Simulation summary

Within r2SCAN+rVV10//rev-vdW-DF2, the reaction Rh(C2H4)(Cp)* → Rh(Cp)* + C2H4* on Rh(111) (remark: the same calculation in rev-vdW-DF2 missed its lab check; the slab's lower magnetic state isn't used) is found to have an activation barrier from the adsorbed reactant of 0.43 eV.
the reaction Ru(dmbd)(CO)3* → Ru(CH3C(CH)C(CH2)CH3)(CO)3* + H* on Ru(10-11) (dmbd: 2,3-dimethylbutadiene) was studied in optB88-vdW//rev-vdW-DF2 (remark: the same calculation in rev-vdW-DF2 missed its lab check; it probably has a faster way to split), where its activation barrier from the adsorbed reactant equals 0.36 eV and its energy of the transition state relative to the gas-phase reactant equals -3.80 eV.